Calculated properties

Crystal & Case & Theory & Remark & C_Q(¹¹⁵In) [MHz] \\
\hline
In-Zn-O in the amorphous phase (In:Zn at. ratio 2:1) & In atom (bonded to 5 O; 3.56 Å from the defect) at an O vacancy holding one H (charge +1; as H on metal; the missing O was bonded to 3 In; nearest metals In at 1.7 Å, In at 2.0 Å, In at 3.3 Å, Zn at 3.5 Å and In at 3.6 Å) & LAK on r²SCAN geometries & such values missed their lab check, which had only other elements; a learned potential made the glass; includes a lasting rearrangement of the glass; the sign means little, as η is near 1 & 155 \\